rev-vdW-DF2//r2SCAN+rVV10 predicts that HfCl4 adsorbed on a full inhibitor layer of CF3COOH (bound by CF3COOH + OH* → C2O2F3* + H2O; 3.4 per nm²), less one molecule per cell, on a-SiO₂ (4.1 OH/nm²) (surface cell area 1.45 nm²) (remark: not checked against measurements; one patch of a glass that a learned potential made; the slab has a lower form) has an E_ads of the molecule (negative = bound) of -0.62 eV.
rev-vdW-DF2//r2SCAN+rVV10 gives tetrakis(dimethylamido)hafnium adsorbed on a full inhibitor layer of hexanethiol (bound by HexSH → C6H13S* + ½ H2; 6.1 per nm²), less one molecule per cell, on bare Cu(111) (1.48 nm² cell) (remark: not checked against measurements) an E_ads of the molecule (negative = bound) of -0.52 eV.
rev-vdW-DF2//r2SCAN+rVV10 gives tetrakis(dimethylamido)hafnium adsorbed on a full inhibitor layer of benzenethiol (bound by PhSH → C6H5* + S* + ½ H2; 1.9 per nm²), less one molecule per cell, on clean ruthenium (0001) surface (surface cell area 1.57 nm²) (remark: not checked against measurements) an E_ads of the molecule (negative = bound) of -1.33 eV.
rev-vdW-DF2//r2SCAN+rVV10 gives tetrakis(dimethylamido)molybdenum adsorbed on a full inhibitor layer of bis(dimethylamino)dimethylsilane (bound by SiMe2(NMe2)2 → SiC4H12N* + C2H6N*; 1.1 per nm²) on bare TiN(100) (1.78 nm² cell) (remark: not checked against measurements; its electronic state is in doubt) an E_ads of the molecule (negative = bound) of -0.61 eV.